An O atom (bonded to H and Si, and to Si of the surface) of intact adsorbed SiMe3(OH) on clean Si(100)-p(2×2) with buckled dimers (surface concentration Γ = 0.85 nm⁻²) was studied in HSE06 ΔSCF on r2SCAN+rVV10 geometries (remark: not checked against measurements; at best metastable, as a reacted form is lower), where its core-level O 1s binding-energy shift (relative to O bonded to H and Si in gaseous SiMe3(OH)) equals 0.92 eV.
Within B3LYP-D4/C-PCM, the first transition state in the aqueous cleavage of the In-P bond of In(OH)2(H2O)-PH2 (a cluster model of InP) by acid hydrolysis with H3O⁺ (3 further explicit waters, etchant at 1 mol/L, hydrolysis; at this point: H transfer) is found to have a distance between the central In and the leaving P of 2.518 Å and an unsigned wavenumber of the imaginary mode of 1028 cm^-1.
Within DFT-r2SCAN, an O atom (bonded to 3 In and 1 Zn; 3.64 Å from the defect) at interstitial H (charge -1; as a hydroxyl; nearest metals Zn at 2.3 Å, In at 2.6 Å, In at 2.7 Å, In at 2.8 Å and Ga at 2.9 Å) in low-density a-InGaZnO4 (ρ = 4.75 g/cm³) (remark: such values missed their lab check; a learned potential made the glass; metals trap two of the electrons, and in HSE06 such forms are almost never as stable as charge +1; includes a lasting rearrangement of the glass; the sign means little, as η is near 1) is found to have a NQCC C_Q for ¹⁷O of 1.85 MHz and an EFG tensor asymmetry of 0.92.
an oxygen vacancy in a stack of (010)-oriented monoclinic ZrO2 between two TiN(001) electrodes (d = 2.0 Å from the electrode's outermost plane, interface 1, 1 Ti + 2 Zr coordination, 9.2×10¹³ cm^-2) was studied in DFT-r2SCAN (remark: one site in one model; not checked against measurements), where its E^f at EF of the metal electrode, vs. O2 molecules equals 6.11 eV, its gettering energy of this site's O at pre-existing N vacancies in the electrode (negative = favorable) equals 1.54 eV and its ΔE_seg of O from this site to the nearer interface (negative = favourable) equals 0.58 eV.
Within transition-state theory on ωB97M-V//r2SCAN+rVV10, tricarbonyl(trimethylenemethane)ruthenium adsorbed on a full inhibitor layer of (dimethylamino)trimethylsilane (bound by SiMe3(NMe2) + H* → SiC3H9* + C2H7N; 2.0 per nm²), less one molecule per cell, on β-Si3N4(0001) surface terminated with 6.0 OH nm⁻² and 6.0 NH nm⁻² (1.50 nm² supercell, gas pressure 10 Pa) (remark: not checked against measurements; the slab has a lower form; with estimated vibrations) is found to have a log10 of the equilibrium fractional coverage by the intact molecule at 250 °C, ignoring reactions of -7.1.
Within scalar-relativistic r2SCAN, an isolated neutral Ag–Hf atom pair (lowest of the calculated electronic states) is found to have an energy separation of the two lowest-lying electronic configurations found at an internuclear distance of 1.6 Å of 0.01 eV, an energy separation of the two lowest-lying electronic configurations found at an internuclear distance of 1.8 Å of 0.10 eV, an energy separation of the two lowest-lying electronic configurations found at an internuclear distance of 2 Å of 0.01 eV, an energy separation of the two lowest-lying electronic configurations found at an internuclear distance of 2.2 Å of 0.01 eV and an energy separation of the two lowest-lying electronic configurations found at an internuclear distance of 2.4 Å of 0.02 eV.
Within transition-state theory on r2SCAN+rVV10, the reaction OH* + FC6H4NH2 → C6H5FN* + H2O on SiOCH model surface of methylated a-SiO2 (2.8 Si-CH3/nm², 1.4 OH/nm²) (1.45 nm² supercell, gas pressure 10 Pa) (remark: not checked against measurements; one patch of a glass that a learned potential made; the slab may have a lower form; with estimated vibrations) is found to have a kB T² d ln k_des/dT for the gaseous product at 250 °C of 0.39 eV, a log10(A_des / s⁻¹) for the gaseous product at 250 °C of 16.4 and a 250 °C desorption rate constant of the gaseous product, as log10(k/s⁻¹) of 12.6.
Within harmonic transition-state theory on RPBE//rev-vdW-DF2, the surface reaction MoO2(NH3)Br2(ads) → MoO2Br2(ads) + NH3(ads) on Mo/N-terminated β-Mo2N(001) is found to have a base-10 logarithm of the forward reaction rate constant in s⁻¹ at 200 °C of 7.0, a base-10 logarithm of the forward reaction rate constant in s⁻¹ at 300 °C of 8.2 and a base-10 logarithm of the forward reaction rate constant in s⁻¹ at 400 °C of 9.1.
Within ωB97M-V/SMD//B3LYP-D4, the first intermediate in the aqueous oxidation of the Ge-Si bond of Ge(SiH3)2(OH)-SiH3 (a cluster model of SiGe) by H2O2 (3 further explicit waters, etchant at 1 mol/L, multistep oxidation; at this point: with the bond whole) is found to have a WBI of the Ge–Si bond to the leaving group of 0.35, an IAO charge on the central Ge atom of 0.03 e and a q_IAO(leaving Si) of 0.86 e.
Within rev-vdW-DF2, the reaction CH3C(O)CHCHCHCHCH* + O* → CH2C(O)CHCHCHCHCH* + OH* on Mo(110) (remark: the barrier may be too low, as DFT didn't follow the whole path) is found to have a C-H separation at the saddle point for the dissociating bond of 1.59 Å, a H-O separation at the saddle point for the nascent bond of 1.11 Å, a magnitude of the imaginary frequency at the transition state in the rigid-slab approximation of 605 cm^-1, a net QTAIM charge on the adsorbate in the transition state of -2.84 e and a ZPE correction to the forward barrier of -0.11 eV.
Within DFT-r2SCAN, an O atom (bonded to 2 In and 1 Zn at 1.97 to 2.15 Å) in In-Ga-Zn oxide (amorphous, 2:2:1 metal atomic ratio) (pristine, quenched model 5) (remark: such values missed their lab check; a learned potential made the glass) is found to have a NQCC C_Q for ¹⁷O of 5.69 MHz and an EFG tensor asymmetry of 0.42.
Within DFT-r2SCAN, polar orthorhombic (Pca21) ZrO2 with Sb on 12.5% of the cation sites and compensating vacancies on 3.12% of the O sites (unstressed, one Zr28Sb4O62 SQS, uniform polarization inversion, SA-type oxygen displacement across the cation planes, Pbcm structure on the path) (remark: the same calculation in r2SCAN+rVV10 missed its lab check; real films switch at far lower fields) is found to have an intrinsic coercive field from the maximum slope of the switching path, forward of 15.0 MV/cm and an Ec (intrinsic, max. path slope, backward) of 13.2 MV/cm.
the aqueous half-reaction [MoOF5(OH)]²⁻ + H⁺ + e⁻ ⇌ [MoOF5]²⁻ + H2O was studied in ωB97M-V/SMD//B3LYP-D4 with no outer waters (remark: this method missed its lab check; the method's mean absolute error on like measurements is 0.49 V), where its standard reduction potential on the SHE scale equals 1.57 V.
an SnS-type monolayer of SnS (at -2% strain along the zigzag axis with the other axis held, uniform polarization reversal at fixed lattice, s is the path length over all atoms) was studied in r2SCAN+rVV10 (remark: not checked against measurements), where its cation off-centring along the armchair axis at path coordinate s = 0.14 Å equals 0.34 Å, its cation off-centring along the armchair axis at path coordinate s = 0.26 Å equals 0.25 Å, its cation off-centring along the armchair axis at path coordinate s = 0.41 Å equals 0.13 Å, its cation off-centring along the armchair axis at path coordinate s = 0.55 Å equals 0.05 Å and its cation off-centring along the armchair axis at path coordinate s = 0.71 Å equals 0.00 Å.
the gas-phase dissociative electron attachment e⁻ + C4F10 → n-C4F9⁻ + F (parent molecule: decafluorobutane) was studied in ωB97M-V//ωB97X-D3(BJ) (remark: not checked against measurements), where its thermochemical onset at 0 K equals 3.16 eV.
CHC* → C2* + H* on Rh(111) was studied in optB88-vdW//rev-vdW-DF2 (remark: the same calculation in rev-vdW-DF2 missed its lab check), where its Ea from the adsorbed reactant equals 1.36 eV.
Within HSE06+rVV10 on r2SCAN+rVV10 geometries, a lone V atom on free-standing trigonal-prismatic (1H) monolayer MoS2 with two O replacing the stacked S pair of one column (adatom at its adsorption site, supercell with 81 sheet atoms) is found to have a HOMO energy referenced to vacuum at the atom-bearing face of -5.32 eV and a LUMO energy relative to the vacuum level on the atom's side of -4.41 eV.
the reaction CH2* → CH* + H* on Al-terminated RuAl(100) was studied in harmonic transition-state theory on RPBE//rev-vdW-DF2, where its base-10 logarithm of the forward reaction rate constant in s⁻¹ at 200 °C equals -2.8, its base-10 logarithm of the forward reaction rate constant in s⁻¹ at 300 °C equals 0.0, its base-10 logarithm of the forward reaction rate constant in s⁻¹ at 400 °C equals 2.0 and its log10 kb (s⁻¹ per site, unit coverages) at 300 °C equals 3.8.
*CH3CH2CH3 → *CH3CHCH3 + *H on the N/Ti-terminated TiN(100) facet was studied in RPBE//rev-vdW-DF2 (remark: not checked against measurements), where its reaction energy with each species adsorbed separately equals 1.31 eV.
tetragonal CaNi2As2 (I4/mmm, #139) (crystal structure from r2SCAN) was studied in DFT-r2SCAN, where its average Fermi velocity equals 5.72 ×10⁵ m/s.
the aqueous conversion of [Ce(C2H4O2)(OH)(H2O)7]³⁺ (capped square antiprismatic, singlet, ligand bound by 1 carboxyl O, protonated at carboxyl O) to [Ce(C2H3O2)(H2O)8]³⁺ (capped square antiprismatic, singlet, ligand bound by 1 carboxyl O) (balanced by liquid water; ligand, in any protonation state: acetate) was studied in ωB97M-V/SMD//B3LYP-D4 with 12 explicit outer waters and a learned potential's vibrations (remark: not checked against measurements; unsure by about 10 kJ/mol), where its ΔG⦵ at 25 °C equals 21.0 kJ mol⁻¹.
V_{C}-O_{C} in 4H-SiC (4H polytype, charge -1, spin 1/2, on the hexagonal site of C and the quasi-cubic site of C, about Cs symmetry, nucleus: C with 4 Si at 1.86 to 1.93 Å, 3.91 Å from the atom with the most spin) was studied in DD-PBE0 on HSE06 geometries, where its isotropic ¹³C hyperfine coupling constant equals 14.5 MHz, its b(¹³C) (where A∥ = a + 2b) equals -0.15 MHz and its net spin within the atom's Voronoi cell equals 0.003 electrons.
Within ωB97M(2)//PBE0-D3(BJ), the gas-phase reaction [In(NH2)]2 → 2 In(NH2) (remark: not checked against measurements) is found to have a ΔH_298K of dissociation of 118.7 kJ mol⁻¹.
H interstitial near the amorphous ZrO2/amorphous SiO2 interface (depth of 0.8 Å in amorphous SiO2 from interface 1, 1 O neighbor(s) in charge state +1, 1 Zr neighbor(s) in charge state -1) was studied in TASK (remark: one site in one model; a metastable level in HSE06; includes a wider rearrangement of the stack; the H stays a proton, with its electrons on the stack's own atoms; not converged with the cell's size; the same calculation in HSE06 missed its lab check), where its (0/-1) charge transition level above the a-ZrO2 VBM equals 1.90 eV.
Within transition-state theory on optB88-vdW//r2SCAN+rVV10 (no better than guessing on published processes), the initial uptake of Hf(NO3)4 after the inhibitor aniline (100 Pa; a full layer wherever it stays) on clean W(110) compared with amorphous SiO2 with an OH density of 4.1 nm⁻² (partial pressure of the precursor: 10 Pa) (remark: r2SCAN+rVV10 missed its lab check on sticking probabilities; first steps on ideal surfaces, not a film's selectivity; one patch of a glass that a learned potential made; the slab has a lower form; this approach missed its lab check on selectivity; uptake on W(110) is rough) is found to have a base-10 logarithm of the uptake rate on W(110) relative to SiO2 at 250 °C of 2.4 and a base-10 logarithm of the uptake rate on W(110) relative to SiO2 at 350 °C of 3.0.
Within ωB97M-V/SMD//B3LYP-D4 with no outer waters, the aqueous conversion of [MoO2F(OH)(H2O)2] (distorted octahedral, singlet) to [MoO2F(OH)] (tetrahedral, singlet) (balanced by liquid water) (remark: not checked against measurements) is found to have a ΔG⦵ at 25 °C of 7.9 kJ mol⁻¹.
HCN/PtSi(011), Si-terminated, axes b < a < c was studied in rev-vdW-DF2 (remark: this method missed its lab check), where its binding energy to the surface (negative if bound) equals -1.17 eV and its formation energy w.r.t. CH4(g) + NH3(g) + H2(g) equals 2.04 eV.
a T-phase (P42/nmc) Hf0.5Zr0.5O2 (112) film with 10 layers of metal ions and vacuum on both sides (indexed with a = 3.6 Å, b = 3.6 Å, c = 5.2 Å, alternating Hf/Zr layers, no adsorbates) was studied in r2SCAN on r2SCAN+rVV10 geometries (remark: not checked against measurements; it may have no barrier to the lower form; only metastable), where its E_surf (mean of both faces) equals 1.7 J/m2, its energy above the bulk monoclinic (P21/c) polymorph equals 494.8 meV per cation and its unsigned vacuum potential jump ΔV_vac between opposite faces equals 0.00 eV.
An In atom (neighbours O at 2.11, 2.11, 2.18 and 2.20 Å; H at 1.86 Å; nearest metal Zn at 3.03 Å; 1.86 Å from the defect) at an O vacancy holding one H (charge +1; as H on metal; the missing O was bonded to 2 In and 1 Zn; nearest metals Zn at 1.9 Å, In at 1.9 Å, In at 2.1 Å, Zn at 3.4 Å and Zn at 3.5 Å) in amorphous InZnO_x (In/Zn = 1/1) was studied in HSE06 ΔSCF on r2SCAN geometries (remark: not checked against measurements; a learned potential made the glass; without the cell's charged background, about 0.2 eV higher per unit of positive charge), where its ΔBE(In 3d) relative to the In mean in the defect-free film equals 0.37 eV.
Within CCSD(T)//ωB97X-D3(BJ), the gas-phase reaction e + PO2Cl → POCl + O⁺ + 2e (remark: not checked against measurements) is found to have a thermochemical onset at 0 K of 18.34 eV.
the gas-phase dissociative ionization e⁻ + AlCl(SMe) → AlCl⁺ + SMe + 2 e⁻ was studied in B2GP-PLYP-D3(BJ)//ωB97X-D3(BJ) (remark: not checked against measurements), where its thermochemical onset at 0 K equals 10.93 eV.
Within DFT-r2SCAN, wurtzite AlN with La on 16.7% of the cation sites ((0001) film at +3% biaxial strain, one quasi-random Al40La8N48 cell) (remark: not checked against measurements) is found to have a unit-cell dimension a of 3.348 Å and a lattice constant c of 5.094 Å.